[harmonic transition-state theory on rev-vdW-DF2] the reaction (EtCp)* + O* → cyclo[C(CH2CH3)CCHCHCH]* + OH* on Ru(10-15) (remark: this method missed its lab check on barriers): log10 k_fwd (s⁻¹ per site, unit coverages) at 200 °C = -1.6, log10 k_fwd (s⁻¹ per site, unit coverages) at 300 °C = 0.9, log10 k_fwd (s⁻¹ per site, unit coverages) at 400 °C = 2.7, base-10 logarithm of the per-site reverse rate constant in s⁻¹ at 300 °C and unit coverages = 1.6
[harmonic transition-state theory on rev-vdW-DF2] MoCl₄* dissociation to MoCl₃* + Cl* on CH₃/Mo(110) with 7.1 CH₃ species/nm², lateral cell area: 1.12 nm² (remark: this method missed its lab check on clean surfaces' barriers; may be too fast, as any rise to the separated fragments isn't counted): decadic logarithm of the forward rate coefficient in s⁻¹ at 200 °C = 6.1, decadic logarithm of the forward rate coefficient in s⁻¹ at 300 °C = 7.2, decadic logarithm of the forward rate coefficient in s⁻¹ at 400 °C = 8.1, log10 of the reactive uptake coefficient at 300 °C, excluding site blocking by the layer = 0.0